Mn3Sn [P63/mmc], without spin polarization by DFT-PBE → volume 13.4 Å³/atom